tantalum phosphide (TaP) [P-6m2, No. 187] by PBE -> density 11.05 g/cm³, mean distance to the nearest neighbour 2.541 Å, lattice constant a 3.321 Å, lattice constant c 3.336 Å, mean distance from the Ta site to its 6 nearest neighbours 2.541 Å; vs measured: TaP (I41md): density 11.143 g/cm³ (X-ray)
mercuric sulfide (HgS) [P3221, No. 154] by PBE -> computed smallest direct gap 1.901 eV; vs measured: band gap 2.1 eV (red form)
TaVCN [Pmm2, No. 25] by PBE -> volume 10.1 Å³/atom
cubic lanthanum aluminum oxide [Pm-3m, No. 221], under biaxial strain of +1.5% in the (001) plane, other dimensions fixed by GW (G₀W₀@PBE) -> computed band gap 4.55 eV; vs measured: unstrained LaAlO3 (perovskite, R-3c): band gap 5.6 eV
BiSbI6, sheet, uniaxial strain of +2% parallel to the shortest primitive vector, no Poisson relaxation by LDA -> electron affinity 3.95 eV
erbium cobalt silicide ErCoSi3 [Cmmm, No. 65] by PBE -> lattice constant a 3.908 Å, lattice constant b 21.01 Å, lattice constant c 3.934 Å
zinc tin oxide ZnSn3O4 [P4mm, No. 99], at p = 6 GPa by PBE+D3(BJ) -> lattice constant a 5.262 Å, lattice constant c 4.268 Å, density 6.824 g/cm³, mean distance to the nearest neighbour 2.084 Å, shortest distance from Zn to its first shell of neighbours 2.028 Å, longest distance from Zn to its first shell of neighbours 2.028 Å
tantalum tetratelluride (TaTe4) [P4/mcc, No. 124] by PBE -> formation energy -0.23 eV/atom
tungsten rhenium oxide WReO6 [P4/mmm, No. 123] by revTPSS -> density of states within about 0.2 eV of the Fermi level 0.169 states/eV per atom
high quartz (silicon dioxide), at p = 4 GPa by PBE -> mean electron effective mass 0.53 m_e; vs measured: SiO2 (amorphous): electron mass 0.5 m_e (film, tunnelling effective mass, thermally grown thin oxide, Fowler-Nordheim tunnelling)
WPtS4 [P2/m] by LDA (remark: doubtful: it includes the strain energy of another functional's geometry) -> formation energy -0.47 eV/atom
ordered Hf0.25Zr0.25Ti0.5O2 [C222, No. 21], uniaxial ε_[010] = +2%, ε⊥ = 0 by PBEsol -> mean distance to the nearest neighbour 1.991 Å, shortest distance from O to its first shell of neighbours 1.982 Å, longest distance from O to its first shell of neighbours 2.179 Å
theta-aluminium oxide, uniaxial strain ∥ [010]: +3% by rigid-ion Morse (force field) -> energy relative to the unstrained cell 7.178 meV/atom, uniaxial stress, positive in tension 8.373 GPa
titanium(IV) sulfide (TiS2) [Pa-3, No. 205] by LDA -> bulk modulus 121 GPa; vs measured: TiS2 (P-3m1): bulk modulus 45.9 GPa
TaNb2C3 [R32] by revPBE -> lowest optical phonon at the zone centre (negative if imaginary) 142.3 cm⁻¹
copper bismuth telluride CuBiTe2 [R-3m, No. 166], at p = 1.5 GPa by PBEsol -> density of states within about 0.2 eV of the Fermi level 0.351 states/eV per atom, mean Fermi velocity 7.380 10⁵ m/s
SnSi5C6 [P3m1, No. 156] by r²SCAN -> mean electron effective mass 0.45 m_e
ScAlN2 [R-3m], -1% biaxial strain in the (10-10) plane by MACE-MPA-0 (machine-learned potential) -> energy relative to the unstrained cell 3.164 meV/atom, mean in-plane stress, positive in tension -5.167 GPa
iron nickel boride Fe3NiB4 [Imm2, No. 44], uniaxial strain ∥ [001]: -3% by MACE-MPA-0 (machine-learned potential) -> energy relative to the unstrained cell 7.899 meV/atom, uniaxial stress, positive in tension -10.75 GPa
indium gallium selenide In5GaSe6, sheet, +3% equibiaxial in-plane strain by BLYP -> electron affinity 4.34 eV
ordered Ga0.625Al0.375P0.5As0.5 [R3m, No. 160], (10-10) in-plane biaxial strain of -1% by PBEsol -> strain normal to the (10-10) plane 0.645 %
VMn2Sn [Fm-3m] by PBEsol (remark: doubtful) -> density of states within about 0.2 eV of the Fermi level 0.634 states/eV per atom, mean Fermi velocity 2.268 10⁵ m/s, spin polarisation near the Fermi level -82.28 %, shear modulus (Hill average) 93.85 GPa, Young's modulus (Hill average) 245.5 GPa, elastic constant C11 314.5 GPa
Nb5SiC6 [P31m, No. 157] by PBEsol -> computed band gap 0.00 eV
Cs2ClBr [P4mm] by PBE -> lattice constant a 4.293 Å, lattice constant c 25.80 Å, density 3.993 g/cm³, mean distance to the nearest neighbour 3.706 Å, shortest distance from Br to its first shell of neighbours 3.757 Å, longest distance from Br to its first shell of neighbours 3.762 Å